GGA-PBEsol gives Sc$_2$TaTi$_3$Fe$_6$ [No. 107] a density of states within about 0.4 eV of the Fermi level of 0.509 states/eV per atom, a shear modulus (Hill average) of 91.60 GPa, a Young's modulus (Hill average) of 236.1 GPa, a highest zone-centre vibration of the computed cell of 360.5 cm⁻¹, an energy of mixing from ScTi2Fe3 and ScTa2Fe3 in the P4/mmm structure of -27.20 meV/atom and a Poisson's ratio (Hill average) of 0.289.
rVV10 gives V$_3$ZrS$_5$Te$_3$ [No. 156] a density of states within about 0.4 eV of the Fermi level of 0.742 states/eV per atom, a spin polarisation near the Fermi level of 62.38 % and a largest spin moment on one atom of 1.239 μB.
GGA-PBEsol gives Ta$_2$Pd$_5$RuSi$_4$ [No. 139] a density of states within about 0.4 eV of the Fermi level of 0.659 states/eV per atom, a shear modulus (Hill average) of 48.17 GPa, a Young's modulus (Hill average) of 134.4 GPa, a highest zone-centre vibration of the computed cell of 320.5 cm⁻¹, a Poisson's ratio (Hill average) of 0.395 and a longitudinal speed of sound in a polycrystal of 5.058 km/s.
SCAN+rVV10 predicts that PrCoCuB$_2$ [No. 22] has a density of states within about 0.4 eV of the Fermi level of 0.729 states/eV per atom, a spin polarisation near the Fermi level of 47.53 % and a largest spin moment on one atom of 2.001 μB.